First-principles data

Within HSE06, an O atom in an interstitial position near the boundary between orthorhombic HfO$_{2}$(100) and amorphous SiO$_{2}$ (6.2 Å deep in the amorphous SiO$_{2}$ measured from interface #2, number of Si bonds 2 for charge 0 e and 2 for charge -2 e) (remark: one site in one model; a metastable level; the defect moves or rebonds away from this site; its depth differs with its charge; this method missed its lab check; includes rebonding) is found to have a vertical level above valence band of orthorhombic HfO2 (charge -1 to -2) of 4.87 eV, an energy gained by relaxing the defect in charge state -2 from the geometry of charge state -1 of 2.33 eV, a vertical level above valence band of orthorhombic HfO2 (charge -2 to -1) of 0.51 eV, an energy gained by relaxing the defect in charge state -1 from the geometry of charge state -2 of 2.03 eV and a mass-weighted displacement ΔQ between charge states -1 and -2 of 9.2 amu^½ Å.
Within RPBE, C-segregated Mo(110)/3C-SiC(111) coincidence interface, Si-terminated (one impurity atom per 0.84 nm², near-coincidence match of 6:5 surface cells, in-plane rotation 19.5°, misfit accommodated by straining SiC 2.3% and 0.2%) (remark: not checked against measurements; an idealized interface, with no sites tried inside the SiC) is found to have a solute trapping energy at the most stable trap site relative to an interstitial site in bulk Mo, negative if trapped of -1.40 eV.
A cobalt atom occupying an iridium lattice site in intermetallic IrAl (Pm$\bar{3}$m, cubic) was studied in r²SCAN + defect scattering theory (remark: not checked against measurements; may not be converged with the cell's size; spin-orbit coupling would change it), where its residual resistivity increase per at.% of defects, dilute limit equals 4.25 μΩ cm per at.%.
the reaction OsI$_{2}$⁺(g) → OsI(g) + I⁺(g) was studied in ωB97M-V//ωB97X-D3(BJ) (remark: not checked against measurements; includes a large, rough spin-orbit shift), where its dissociation energy at 0 K equals 4.32 eV.
the aqueous cleavage of the Si-O bond of Si(CH3)3-OSiH3 (a cluster model of a low-k organosilicate) by HF with acetic acid (explicit solvation by 3 extra waters, 1 molar etchant in preassociated form, direct channel, not via an adduct) was studied in B3LYP-D4/C-PCM (remark: this method missed its lab check), where its ΔG(lower → upper point) at T = 25 °C using the barrier-determining pair from ωB97M-V equals 101.0 kJ/mol.
Within r²SCAN+rVV10, the reaction Hf(NMe2)4 → C8H23HfN4* + H* (by C-H scission; Hf(NMe2)4 = tetrakis(dimethylamido)hafnium) at a full inhibitor layer of pyridine (bound by pyridine → pyridine*; 2.5 per nm²) on clean Ru(0001) (1.57 nm² surface unit cell) (remark: an unconfirmed saddle; the inhibitors move aside, over an unknown barrier) is found to have a q$_{B}$(reacting Ru, TS) from Bader charge analysis of 0.03 e, a q$_{B}$(reacting C, TS) from Bader charge analysis of 0.54 e and a q$_{B}$(reacting H, TS) from Bader charge analysis of -0.18 e.
Within r2SCAN, Na on Hf's site in monoclinic HfO2 (P21/c) (net spin 1 μB at charge 0 and 0 μB at charge -1, in a metastable form at charge -1) (remark: one vibration describes it poorly; such values missed their lab check) is found to have an effective phonon energy ħΩ in charge state 0, along the 0/-1 configuration coordinate of 19 meV, a Huang-Rhys parameter for charge state -1, from the relaxed geometry of charge state 0 of 44, an effective phonon energy ħΩ in charge state -1, along the 0/-1 configuration coordinate of 32 meV and a full width at half maximum of the emission band at 0 K for electron capture at charge 0 of 0.47 eV.
An F atom (bonded to C; one of 2 alike) of intact adsorbed CF2 on amorphous Al$_{2}$O$_{3}$ surface at a coverage of 7.2 OH per nm² (adsorbate coverage of 0.90 per nm²) was studied in r²SCAN ΔSCF on r²SCAN+rVV10 geometries (remark: its lab check passed, but had no case like this; one small patch, and a learned potential made the glass; the surface is metastable, as it has a lower form; at best metastable, as a reacted form is lower; a bond of the surface opens), where its BE(F 1s) relative to E$_{vac}$ of the surface prior to adsorption (single-line experimental calibration) equals 690.94 eV.